[DD-PBE0] As substituting for Si at the Σ3 (112)[1-10] symmetric tilt grain boundary in diamond-cubic Si, charge 0, one solute atom per 1.45 nm² (remark: not checked against measurements; a carrier is delocalized, so it depends on the cell's size; its electronic state is unsure): ΔE_seg for the most stable segregation site, bulk Si substitutional reference (negative = attractive) = -0.12 eV